r2SCAN predicts that Cu2Te (C2/c) (remark: doubtful: it includes the strain energy of another functional's geometry) has a relative total energy (Fm-3m phase taken as zero) of 27.88 meV atom⁻¹.
PBE gives hexagonal disodium sulfide (P63/mmc) (remark: doubtful: it includes the strain energy of another functional's geometry) a relative total energy (Fm-3m phase taken as zero) of 103.8 meV atom⁻¹.
PBE gives tetragonal K2SnBr6 (P4/mnc) a relative total energy (Fm-3m phase taken as zero) of -9.88 meV atom⁻¹.
PBE gives tetragonal Pb2ZrNbO6 (P4mm) (remark: doubtful: it includes the strain energy of another functional's geometry) a relative total energy (Fm-3m phase taken as zero) of -15.89 meV atom⁻¹.